Simulation summary

Crystal  Case  Theory  Remark  Result
amorphous In-Ga-O with In:Ga = 2:1  In atom (with a share of the trapped electrons; neighbours O at 2.24, 2.24, 2.27, 2.35 and 2.36 Å; nearest metal In at 2.97 Å; 2.15 Å from the defect) at an O vacancy (charge 0; the missing O was bonded to 4 In; nearest metals In at 1.6 Å, In at 2.2 Å, In at 2.2 Å, In at 2.6 Å and In at 3.6 Å)  r2SCAN ΔSCF  not checked against measurements; a learned potential made the glass  EB(In 3d) − ⟨EB(In 3d, defect-free film)⟩ 0.01 eV
amorphous In-Zn oxide (In:Zn = 1:3)  In atom (with a share of the trapped electrons; neighbours O at 2.13, 2.16 and 2.18 Å; nearest metal Zn at 2.53 Å; 2.2 Å from the defect) at an O vacancy holding one H (charge -1; as H on metal; the missing O was bonded to 2 In and 2 Zn; nearest metals Zn at 2.1 Å, In at 2.2 Å, In at 2.3 Å, Zn at 2.8 Å and Zn at 3.0 Å)  r2SCAN ΔSCF  not checked against measurements; a learned potential made the glass; it may ionize in a larger cell; metals trap two of the electrons, and in HSE06 such forms are almost never as stable as charge +1; without the cell's charged background, about 0.2 eV higher per unit of positive charge  EB(In 3d) − ⟨EB(In 3d, defect-free film)⟩ -0.41 eV
amorphous In-Zn-O with In:Zn = 2:1  In atom (with a share of the trapped electrons; neighbours O at 2.09, 2.23, 2.28 and 2.32 Å; nearest metal Zn at 3.12 Å; 2.8 Å from the defect) at interstitial H (charge -1; as a hydroxyl; nearest metals In at 2.4 Å, In at 2.6 Å, Zn at 2.7 Å, Zn at 2.7 Å and In at 2.8 Å)  r2SCAN ΔSCF  not checked against measurements; a learned potential made the glass; it may ionize in a larger cell; metals trap two of the electrons, and in HSE06 such forms are almost never as stable as charge +1; without the cell's charged background, about 0.2 eV higher per unit of positive charge  EB(In 3d) − ⟨EB(In 3d, defect-free film)⟩ -1.05 eV
amorphous In-Ga-Zn oxide (In:Ga:Zn = 1:1:4)  In atom (with a share of the trapped electrons; neighbours O at 2.04, 2.10 and 2.16 Å; nearest metal In at 2.77 Å; 2.69 Å from the defect) at interstitial H (charge -1; as a hydroxyl; nearest metals Zn at 2.5 Å, Zn at 2.5 Å, In at 2.7 Å, Zn at 2.7 Å and Zn at 2.8 Å)  LAK ΔSCF on r2SCAN geometries  not checked against measurements; a learned potential made the glass; metals trap two of the electrons, and in HSE06 such forms are almost never as stable as charge +1; includes a lasting rearrangement of the glass; without the cell's charged background, about 0.2 eV higher per unit of positive charge  EB(In 3d) − ⟨EB(In 3d, defect-free film)⟩ -0.28 eV
amorphous oxide with a metal composition of In:Ga:Zn = 1:3:2  In atom (with a share of the trapped electrons; neighbours O at 2.17, 2.24, 2.31, 2.40 and 2.61 Å; nearest metal Zn at 2.62 Å; 2.95 Å from the defect) at interstitial H (charge -1; as a hydroxyl; nearest metals Zn at 2.4 Å, Ga at 2.4 Å, In at 2.7 Å, Zn at 2.8 Å and Zn at 2.8 Å)  LAK ΔSCF on r2SCAN geometries  not checked against measurements; a learned potential made the glass; metals trap two of the electrons, and in HSE06 such forms are almost never as stable as charge +1; without the cell's charged background, about 0.2 eV higher per unit of positive charge  EB(In 3d) − ⟨EB(In 3d, defect-free film)⟩ -0.57 eV
amorphous In-Ga-Zn oxide (In:Ga:Zn = 4:1:1)  In atom (with a share of the trapped electrons; neighbours O at 2.08, 2.15 and 2.16 Å; nearest metal Zn at 2.74 Å; 1.78 Å from the defect) at an O vacancy with one H 4.2 Å away (charge -1; as H on metal; the missing O was bonded to 1 In and 2 Ga; the metals nearest to the vacant site are Zn at 1.7 Å, In at 1.8 Å, In at 2.3 Å, In at 2.4 Å and Ga at 3.5 Å)  LAK ΔSCF on r2SCAN geometries  not checked against measurements; a learned potential made the glass; metals trap two of the electrons, and in HSE06 such forms are almost never as stable as charge +1; without the cell's charged background, about 0.2 eV higher per unit of positive charge  EB(In 3d) − ⟨EB(In 3d, defect-free film)⟩ 0.08 eV
amorphous In-Ga oxide (In:Ga = 3:1)  In atom (neighbours O at 2.05, 2.10, 2.11, 2.12 and 2.32 Å; nearest metal In at 3.08 Å; 2.45 Å from the defect) at an O vacancy (charge +2; the missing O was bonded to 2 In and 1 Ga; nearest metals Ga at 2.3 Å, In at 2.5 Å, In at 2.5 Å, Ga at 2.6 Å and In at 2.9 Å)  LAK ΔSCF on r2SCAN geometries  not checked against measurements; a learned potential made the glass; without the cell's charged background, about 0.2 eV higher per unit of positive charge  EB(In 3d) − ⟨EB(In 3d, defect-free film)⟩ 0.80 eV
amorphous In-Ga-O with In:Ga = 1:2  In atom (neighbours O at 2.12, 2.12, 2.15, 2.20, 2.23 and 2.38 Å; nearest metal Ga at 3.07 Å; 2.59 Å from the defect) at interstitial H (charge +1; as a hydroxyl; nearest metals Ga at 2.4 Å, Ga at 2.5 Å, In at 2.6 Å, Ga at 2.9 Å and In at 3.3 Å)  LAK ΔSCF on r2SCAN geometries  not checked against measurements; a learned potential made the glass; includes a lasting rearrangement of the glass; without the cell's charged background, about 0.2 eV higher per unit of positive charge  EB(In 3d) − ⟨EB(In 3d, defect-free film)⟩ -0.22 eV
amorphous oxide with a metal composition of In:Ga:Zn = 3:2:1  In atom (neighbours O at 2.04, 2.06, 2.20, 2.24 and 2.33 Å; nearest metal In at 2.95 Å), defect-free, quenched sample 8  r2SCAN ΔSCF  not checked against measurements; a learned potential made the glass  EB(In 3d) − ⟨EB(In 3d, defect-free film)⟩ -0.05 eV
amorphous In-Ga-O with In:Ga = 1:5  In atom (with a share of the trapped electrons; neighbours O at 2.10, 2.14 and 2.34 Å; H at 2.43 Å; nearest metal Ga at 2.48 Å; 1.84 Å from the defect) at an O vacancy holding one H (charge -1; as H on metal; the missing O was bonded to 1 In and 2 Ga; nearest metals In at 1.8 Å, Ga at 2.0 Å, Ga at 2.2 Å, Ga at 3.3 Å and Ga at 3.5 Å)  r2SCAN ΔSCF  not checked against measurements; a learned potential made the glass; metals trap two of the electrons, and in HSE06 such forms are almost never as stable as charge +1; without the cell's charged background, about 0.2 eV higher per unit of positive charge  EB(In 3d) − ⟨EB(In 3d, defect-free film)⟩ 0.02 eV
amorphous In-Ga-O with In:Ga = 1:1  In atom (with a share of the trapped electrons; neighbours O at 2.14, 2.22, 2.23, 2.25 and 2.42 Å; nearest metal Ga at 2.64 Å; 2.36 Å from the defect) at an O vacancy holding one H (charge -1; as H on metal; the missing O was bonded to 3 In and 1 Ga; nearest metals Ga at 1.5 Å, In at 2.4 Å, In at 2.4 Å, In at 2.5 Å and Ga at 3.6 Å)  r2SCAN ΔSCF  not checked against measurements; a learned potential made the glass; it may ionize in a larger cell; metals trap two of the electrons, and in HSE06 such forms are almost never as stable as charge +1; without the cell's charged background, about 0.2 eV higher per unit of positive charge  EB(In 3d) − ⟨EB(In 3d, defect-free film)⟩ -0.49 eV
In2O3 in the amorphous phase  In atom (with a share of the trapped electrons; neighbours O at 2.15, 2.24, 2.24 and 2.34 Å; nearest metal In at 3.10 Å; 3.28 Å from the defect) at interstitial H (charge -1; as a hydroxyl; nearest metals In at 2.5 Å, In at 2.6 Å, In at 2.6 Å, In at 2.7 Å and In at 3.0 Å)  r2SCAN ΔSCF  not checked against measurements; a learned potential made the glass; it may ionize in a larger cell; metals trap two of the electrons, and in HSE06 such forms are almost never as stable as charge +1; includes a lasting rearrangement of the glass; without the cell's charged background, about 0.2 eV higher per unit of positive charge  EB(In 3d) − ⟨EB(In 3d, defect-free film)⟩ -0.58 eV
amorphous Al2O3 on an amorphous InGaZn4O7 substrate  In atom (bonded to 6 O at 2.04 to 2.25 Å; 2.6 Å from the defect's centre; 2.0 Å into the amorphous InGaZn4O7 from the interface) at interstitial H (charge +1; 2.1 Å into the amorphous InGaZn4O7 from the interface) in a stack  r2SCAN ΔSCF on HSE06 geometries  atoms' shifts narrowly missed their lab check; one small model of the interface  ΔBE (In 3d, same atom, with defect minus without) 0.47 eV
amorphous oxide with a metal composition of In:Ga:Zn = 1:4:1  In atom (with a share of the trapped electrons; neighbours O at 2.16, 2.17, 2.24 and 2.31 Å; nearest metal Ga at 2.94 Å; 1.8 Å from the defect) at an O vacancy holding one H (charge -1; as H on metal; the missing O was bonded to 1 In and 2 Ga; nearest metals In at 1.8 Å, Ga at 1.8 Å, Ga at 2.4 Å, Ga at 3.2 Å and Ga at 3.3 Å)  r2SCAN ΔSCF  not checked against measurements; a learned potential made the glass; metals trap two of the electrons, and in HSE06 such forms are almost never as stable as charge +1; without the cell's charged background, about 0.2 eV higher per unit of positive charge  EB(In 3d) − ⟨EB(In 3d, defect-free film)⟩ -0.60 eV
amorphous oxide with a metal composition of In:Ga:Zn = 10:1:1  In atom (with a share of the trapped electrons; neighbours O at 2.15, 2.17 and 2.22 Å; nearest metal In at 2.98 Å; 1.74 Å from the defect) at an O vacancy holding one H (charge -1; as H on metal; the missing O was bonded to 4 In; nearest metals In at 1.7 Å, In at 1.9 Å, In at 2.6 Å, In at 2.6 Å and In at 4.0 Å)  HSE06 ΔSCF on r2SCAN geometries  not checked against measurements; a learned potential made the glass; it may ionize in a larger cell; metals trap two of the electrons, and in HSE06 such forms are almost never as stable as charge +1; without the cell's charged background, about 0.2 eV higher per unit of positive charge  EB(In 3d) − ⟨EB(In 3d, defect-free film)⟩ -0.10 eV
amorphous oxide with a metal composition of In:Ga:Zn = 2:1:2  In atom (neighbours O at 2.11, 2.15, 2.23, 2.23, 2.29 and 2.36 Å; nearest metal Ga at 3.15 Å; 3.82 Å from the defect) at an O vacancy (charge +2; the missing O was bonded to 1 In, 1 Ga and 1 Zn; nearest metals Ga at 1.9 Å, Zn at 2.0 Å, In at 2.6 Å, Ga at 3.3 Å and Ga at 3.3 Å)  HSE06 ΔSCF on r2SCAN geometries  not checked against measurements; a learned potential made the glass; includes a lasting rearrangement of the glass; without the cell's charged background, about 0.2 eV higher per unit of positive charge  EB(In 3d) − ⟨EB(In 3d, defect-free film)⟩ 0.32 eV
amorphous oxide with a metal composition of In:Ga:Zn = 5:1:3  In atom (with a share of the trapped electrons; neighbours O at 2.08, 2.25 and 2.37 Å; nearest metal Zn at 2.81 Å; 2.73 Å from the defect) at interstitial H (charge -1; as a hydroxyl; nearest metals In at 2.3 Å, Zn at 2.5 Å, In at 2.5 Å, In at 2.7 Å and Zn at 3.0 Å)  HSE06 ΔSCF on r2SCAN geometries  not checked against measurements; a learned potential made the glass; metals trap two of the electrons, and in HSE06 such forms are almost never as stable as charge +1; includes a lasting rearrangement of the glass; without the cell's charged background, about 0.2 eV higher per unit of positive charge  EB(In 3d) − ⟨EB(In 3d, defect-free film)⟩ -0.08 eV
amorphous In-Ga-Zn oxide (In:Ga:Zn = 2:2:1)  metal with a share of the trapped electrons at interstitial H (charge -1; with two electrons trapped on metals)  r2SCAN ΔSCF  not checked against measurements; a learned potential made the glass; without the cell's charged background, about 0.2 eV higher per unit of positive charge; some sites may ionize in a larger cell; some sites aren't minima in HSE06; some sites include a lasting rearrangement of the glass; most sites are probably less stable than at charge +1  mean In 3d core-level binding-energy shift over the 19 sites bonded to 4 O (relative to the In mean in the defect-free film) -0.40 eV
InP  substitutional C on the P site adjacent to a P vacancy, charge +2, atom: In with 1 C at 2.17 Å, 2 P at 2.55 Å and 1 In at 3.38 Å, 2.2 Å from the defect  r2SCAN ΔSCF  such values missed their lab check, which had only other elements; one k-point can split like atoms by about 0.3 eV  In 3d core-electron binding energy shift (ΔCEBE) relative to the pristine lattice 0.71 eV; initial-state contribution to the In 3d core-level shift relative to the perfect crystal 0.69 eV; ΔEB(In 3d) due to final-state effects (vs. the pristine host) 0.02 eV
InGaZnO4 in the amorphous phase  In atom (with a share of the trapped electrons; neighbours O at 2.06, 2.20 and 2.30 Å; nearest metal Zn at 2.64 Å; 3.51 Å from the defect) at interstitial H (charge -1; as a hydroxyl; nearest metals Ga at 2.6 Å, Ga at 2.7 Å, In at 2.9 Å, Ga at 3.0 Å and Ga at 3.4 Å)  HSE06 ΔSCF on r2SCAN geometries  not checked against measurements; a learned potential made the glass; metals trap two of the electrons, and in HSE06 such forms are almost never as stable as charge +1; includes a lasting rearrangement of the glass; without the cell's charged background, about 0.2 eV higher per unit of positive charge  EB(In 3d) − ⟨EB(In 3d, defect-free film)⟩ -0.22 eV
amorphous Al2O3 on the (001) surface of bixbyite In2O3  In atom (bonded to 5 O at 2.06 to 2.22 Å and 1 Cl at 2.45 Å; bonded to the added Cl; 4.0 Å into the bixbyite In2O3 from the interface) at an O vacancy with added Cl (charge +1; 2.5 Å into the bixbyite In2O3 from the interface) in a stack  r2SCAN ΔSCF on HSE06 geometries  atoms' shifts narrowly missed their lab check; one small model of the interface; includes a wider rearrangement of the stack  core-level In 3d binding-energy shift (relative to the mean line inside the bixbyite In2O3 without the defect) 0.56 eV
amorphous In-Zn-O with In:Zn = 1:2  In atom (with a share of the trapped electrons; neighbours O at 2.07, 2.12, 2.21 and 2.25 Å; nearest metal Zn at 2.87 Å; 2.32 Å from the defect) at an O vacancy holding one H (charge -1; as H on metal; the missing O was bonded to 3 In and 1 Zn; nearest metals In at 2.2 Å, In at 2.2 Å, Zn at 2.3 Å, In at 2.3 Å and In at 3.1 Å)  LAK ΔSCF on r2SCAN geometries  not checked against measurements; a learned potential made the glass; it may ionize in a larger cell; metals trap two of the electrons, and in HSE06 such forms are almost never as stable as charge +1; without the cell's charged background, about 0.2 eV higher per unit of positive charge  EB(In 3d) − ⟨EB(In 3d, defect-free film)⟩ -0.61 eV
amorphous oxide with a metal composition of In:Ga:Zn = 3:1:1  In atom (with a share of the trapped electrons; neighbours O at 2.09, 2.10 and 2.11 Å; nearest metal In at 2.74 Å; 1.82 Å from the defect) at an O vacancy (charge 0; the missing O was bonded to 3 In and 1 Zn; nearest metals In at 1.8 Å, In at 2.1 Å, Zn at 2.4 Å, In at 2.4 Å and Ga at 2.9 Å)  LAK ΔSCF on r2SCAN geometries  not checked against measurements; a learned potential made the glass  EB(In 3d) − ⟨EB(In 3d, defect-free film)⟩ -0.10 eV
amorphous Al2O3 on an amorphous InGaZnO4 substrate  In atom (bonded to 5 O at 2.04 to 2.43 Å; 3.5 Å from the defect's centre; 0.5 Å into the amorphous InGaZnO4 from the interface) at an O vacancy with added S (charge +6; 0.9 Å into the amorphous InGaZnO4 from the interface) in a stack  r2SCAN ΔSCF on HSE06 geometries  atoms' shifts narrowly missed their lab check; one small model of the interface; includes a wider rearrangement of the stack; an unsure alignment; atoms move off their sites  ΔBE (In 3d, same atom, with defect minus without) 0.60 eV